RPBE gives diffusion of the Co vacancy along the Σ3 (112)[1-10] symmetric tilt grain boundary in fluorite CoSi2 (remark: not checked against measurements) a segregation energy from the same defect in bulk CoSi2 (negative if bound) of -0.71 eV.

r²SCAN gives diffusion of the Co self-interstitial along the coincidence interface of Si-terminated CoSi2(111) with Ru(0001) (heterointerface cell of 7:13 surface cells at 5.2°, Ru lattice strained to fit by 2% and 2%) (remark: this method missed its lab check; an idealized interface) a segregation energy from the same defect in bulk CoSi2 (negative if bound) of -0.38 eV.

r²SCAN predicts that diffusion of the Co vacancy along the coincidence interface of Si-terminated CoSi2(111) with β-Si3N4(0001) (4:1 supercell match, relative rotation 0°, with the strain (-1.2% and -1.2%) applied to Si3N4) (remark: this method missed its lab check; an idealized interface) has a segregation energy from the same defect in bulk CoSi2 (negative if bound) of -0.85 eV.

r²SCAN predicts that diffusion of the Si self-interstitial along the coincidence interface of Si-terminated CoSi2(111) with Ta-terminated WC-type TaN(0001) (7:12 supercell match, relative rotation 10.9°, with the strain (-2.2% and -2.2%) applied to TaN) (remark: this method missed its lab check; an idealized interface; may depend on the cell's width; the defect's lowest form includes an antisite, and might come apart) has a segregation energy from the same defect in bulk CoSi2 (negative if bound) of -0.75 eV.